Calculated properties

| formula | space group | case | method | remark | result |
|---|---|---|---|---|---|
| AgLiZnTe2 | #156 | - | mBJ+SOC | - | CBM effective mass 0.14 m_0 |
| PdAu2Zn2 | #166 | pressure: 6 GPa | r²SCAN | - | theoretical bandgap 0.00 eV |
| LiInS2 | P3m1 | - | AM05 | - | CBM effective mass 0.57 m_0 |
| AuO | #131 | - | BEEF-vdW | - | near-Fermi-level density of states (DOS, window half-width ≈ 0.2 eV) 0.396 states/eV per atom; ⟨vF⟩ 3.954 10⁵ m/s; direction-averaged Drude plasma frequency 3.295 eV; intraband plasma energy for polarisation parallel to the basal plane 3.195 eV; unscreened plasma frequency along c 3.488 eV; orientationally averaged ρλ figure of merit 19.33 10⁻¹⁶ Ω m² |
| PtRuCuAl | #131 | at the lattice parameters of PtAgCuAl | HSE06 | - | near-Fermi-level density of states (DOS, window half-width ≈ 0.2 eV) 0.862 states/eV per atom |
| SbTe5 | P2/m | +3% biaxial strain in the (001) plane, other dimensions held | r²SCAN | - | near-Fermi-level density of states (DOS, window half-width ≈ 0.2 eV) 0.480 states/eV per atom; energy relative to the unstrained structure 13.05 meV atom⁻¹; mean biaxial stress (tension positive) 1.911 GPa |
| Na3H2At | #139 | under biaxial strain of -2% in the (001) plane | PET-MAD-S 1.6+D3(BJ) (machine-learned potential) | - | volume 19.6 Å³/atom |
| Ni2AlSi2 | #164 | - | optB86b-vdW | - | enthalpy of formation -0.41 eV/atom |
| Ra2LaBiO6 | #148 | - | PBEsol | - | static relative permittivity 28.0 |
| InGa3P2Sb2 | #115 | - | HSE06 | - | theoretical bandgap 0.74 eV |
| Sn3Ge3SiC | Pm | - | HSE06 | doubtful: this method may have relaxed the cell to another structure than the given one | theoretical bandgap 0.00 eV |
| Lu2In | #194 | - | PBEsol+U | - | near-Fermi-level density of states (DOS, window half-width ≈ 0.2 eV) 1.139 states/eV per atom |
| ZnSnSb2 | I-42d | +3.6% biaxial strain in the (001) plane | optPBE-vdW | - | energy relative to the unstrained structure 13.92 meV atom⁻¹; mean biaxial stress (tension positive) 1.845 GPa |
| Fe2Co | #164 | under biaxial strain of -1.5% in the (0001) plane | PBEsol | - | near-Fermi-level density of states (DOS, window half-width ≈ 0.2 eV) 0.495 states/eV per atom; spin polarization near EF -4.89 %; maximum site-projected spin moment 2.677 Bohr magnetons; energy relative to the unstrained structure 7.729 meV atom⁻¹; mean biaxial stress (tension positive) -7.553 GPa |
| Sc2TeSe3 | P1 | -4.5% biaxial strain in the (010) plane | r2SCAN+SOC | - | energy relative to the unstrained structure 26.42 meV atom⁻¹; mean biaxial stress (tension positive) -3.884 GPa |
| MgZn2Se2Te | #156 | - | MN12-SX | - | theoretical bandgap 1.44 eV |